TiF4 adsorbed on Al-terminated Al3Ti(110) precovered with 5.7 C2H5 per nm², 1.4 nm² cell by optB88-vdW//rev-vdW-DF2 (remark: the same calculation in rev-vdW-DF2 missed its lab check on clean surfaces; the surface itself rearranges; the layer rearranges into a higher form than its reference, and a lower one may exist; an adsorbed state may be short-lived) → surface binding energy of the adsorbate, E<sub>b</sub> (negative if bound) -0.84 eV, adsorption energy penalty vs. the clean surface (positive = weaker binding) 1.63 eV
Si-terminated TaSi<sub>2</sub>(10-12) with 15.7 Si per nm² preadsorbed plus adsorbed atomic I, 1.53 nm² surface supercell by rev-vdW-DF2 (remark: this method missed its lab check on clean surfaces; the surface itself rearranges; the layer rearranges into a lower form than its reference; the layer is metastable) → surface binding energy of the adsorbate, E<sub>b</sub> (negative if bound) -2.58 eV, adsorption energy penalty vs. the clean surface (positive = weaker binding) 0.19 eV
BF<sub>3</sub>(ads) on bare monoclinic-phase HfO<sub>2</sub>(001), molecular adsorbate, areal density 0.95 nm⁻² by ωB97M-V//r2SCAN+rVV10 (remark: not checked against measurements; partly dissociated, with a bond stretched by over 18%; the surface is metastable, as it has a lower form; at best metastable, as a reacted form is lower in r2SCAN+rVV10; a bond of the surface opens) → adsorption energy, negative when adsorption is favourable -3.09 eV
C2H4 adsorbed on Si-terminated HfSi(210) (axes b < c < a) by rev-vdW-DF2 (remark: this method missed its lab check) → surface binding energy of the adsorbate, E<sub>b</sub> (negative if bound) -0.83 eV, E<sub>f</sub> (vs. CH<sub>4</sub>(g), H<sub>2</sub>(g)) 1.53 eV
CH<sub>3</sub>CH<sub>2</sub>I on Rh(111) with 9.9 preadsorbed CO per nm², 1.01 nm² surface supercell by RPBE//rev-vdW-DF2 (remark: the same calculation in rev-vdW-DF2 missed its lab check on clean surfaces) → surface binding energy of the adsorbate, E<sub>b</sub> (negative if bound) 0.79 eV, adsorption energy penalty vs. the clean surface (positive = weaker binding) 1.11 eV
CH<sub>3</sub>CH<sub>2</sub>I* on Mo(110) at an acac precoverage of 2.3 nm⁻², 1.75 nm² cell, acac: acetylacetonate by r2SCAN+rVV10//rev-vdW-DF2 (remark: the same calculation in rev-vdW-DF2 missed its lab check on clean surfaces; the layer has a lower arrangement that the search missed) → surface binding energy of the adsorbate, E<sub>b</sub> (negative if bound) -1.11 eV
Al(N(CH3)2)3 adsorbed on Al/Ni-terminated NiAl(110) precovered with 4.3 N(CH3)2 per nm², 1.64 nm² cell by rev-vdW-DF2 (remark: this method missed its lab check on clean surfaces; the search may have missed a lower arrangement of the layer) → surface binding energy of the adsorbate, E<sub>b</sub> (negative if bound) -0.63 eV
Al(CH<sub>3</sub>)<sub>2</sub>Cl on the Al-terminated (10-11) surface of Ni<sub>2</sub>Al<sub>3</sub> by r2SCAN+rVV10//rev-vdW-DF2 (remark: the same calculation in rev-vdW-DF2 missed its lab check) → surface binding energy of the adsorbate, E<sub>b</sub> (negative if bound) -1.84 eV, formation energy (reference phases: Al(s), CH<sub>4</sub>(g), HCl(g), H<sub>2</sub>(g)) -1.61 eV